Calculated properties

(0 0 1) monoclinic Sn$_{3}$Se$_{4}$ surface (C2/m), 12.4 Å film
functional: TM
remark: doubtful: it includes the strain energy of another functional's geometry
specific surface energy: 0.41 J/m^2

(1 0 0) tetragonal AlGa$_{4}$As$_{5}$ surface (I-4), 18.0 Å film
functional: DFT-PBEsol
⟨d$_{NN}$⟩: 2.474 Å
height difference between the highest and lowest nuclei in the film: 17.60 Å
minimum nearest-neighbour distance: 2.428 Å

tetragonal SnCd$_{3}$Se$_{4}$ (P4/mmm), neutral antisite tin on the cadmium sublattice (SnCd) (site 2 of 2), 32-atom cell, from the pure elements
functional: BEEF-vdW
remark: doubtful: it includes the strain energy of another functional's geometry
ΔE$_{f}$: 0.30 eV

cubic TlAgGeF$_{6}$ (F-43m)
functional: LAK
calculated widest band gap in the vicinity of the Fermi level: 3.588 eV
calculated gap between the highest occupied and lowest unoccupied levels: 3.588 eV